Calculations on a single In adatom on Si(100)-(2×1), with one H on each dimer atom (unreacted with the surface) with r2SCAN+rVV10 (remark: this method missed its lab check) yield an atomic binding energy to the surface, referenced to the atom in vacuum (positive if bound) of 1.10 eV.
With DFT-PBEsol, we obtain for a single Cu adatom on α-cristobalite SiO2(101) with 4.9 F per nm² (unreacted with the surface) (remark: the same calculation in r2SCAN+rVV10 missed its lab check) an atomic binding energy to the surface, referenced to the atom in vacuum (positive if bound) of 0.08 eV.
Calculations on a single Rh adatom on TiN(111), with a full layer of NH in the places of the next N (unreacted with the surface) with RPBE (remark: the same calculation in r2SCAN+rVV10 missed its lab check; rests on an intact structure that is metastable against reacting with the surface; an idealized termination) yield an atomic binding energy to the surface, referenced to the atom in vacuum (positive if bound) of 1.67 eV.
With RPBE, we obtain for a single adsorbed platinum atom on bare (0001)-oriented theta-TaN terminated by its tantalum plane (unreacted with the surface) (remark: the same calculation in r2SCAN+rVV10 missed its lab check) an atomic binding energy to the surface, referenced to the atom in vacuum (positive if bound) of 6.49 eV.